Cd3Al3Sb2AsSe3 (space group Cm)
functional: HISS
theoretical band gap Eg: 1.87 eV

Ba2SrCaCu (space group P4/mmm)
functional: HISS+SOC
theoretical band gap Eg: 0.00 eV